Simulation summary

Formula, Space group, System, Theory, Remark, Result
VNbO4, Cmmm, -, r2SCAN, -, net magnetization 0.3 μB/atom
hexagonal Cl6LaY, "P-6, #174", under biaxial strain of +1% in the (0001) plane, PBEsol, doubtful, hole effective mass (harmonic mean over directions) 1.782 mₑ
orthorhombic HfO4Sn, "Cmmm, #65", under biaxial strain of +3% in the (001) plane, HSE06, -, calculated minimum direct band gap 3.575 eV
hexagonal Al5Rh2, "P63/mmc, #194", -, PW91, -, DOS within ~0.4 eV of E_F 0.173 states/eV per atom
monoclinic Al2As8B5Sc, "Cm, #8", -, LDA, doubtful: the gap is so narrow that the bands may be inverted, electron effective mass m* 0.25 mₑ
HfSnSe4, P2/m, -, PBE+D3(BJ), -, formation enthalpy -0.8 eV/atom
cubic Mg4N4Zr, "P-43m, #215", -, PBE, -, hole effective mass (harmonic mean over directions) 1.259 mₑ
tetragonal NSiTi, "I-4m2, #119", -, PBE, -, theoretical density 4.360 g/cm^3; average nearest-neighbor distance 1.919 Å; lattice parameter along the a axis 4.435 Å; unit cell dimension c 6.967 Å; average distance from the Si site to its 3 nearest neighbors 2.099 Å
tetragonal BiLiO6Sn2, "P4/mmm, #123", -, MACE-MPA-0 (machine-learned potential), -, frequency of the lowest Γ-point optical mode (negative values denote imaginary frequencies) -256.3 1/cm
hexagonal Mo3S2Te6W, "P-6m2, #187", -, rev-vdW-DF2, -, lattice parameter along the a axis 3.440 Å; unit cell dimension c 27.29 Å; theoretical density 7.731 g/cm^3; average nearest-neighbor distance 2.635 Å
monoclinic ordered Zr0.5Hf0.5O2, "P21/m, #11", external pressure of 6 GPa, r2SCAN, -, calculated minimum direct band gap 4.911 eV
rock-salt hafnium carbide, "Fm-3m, #225", -, PET-OMat-S (machine-learned potential), -, atomic volume 13 A^3/atom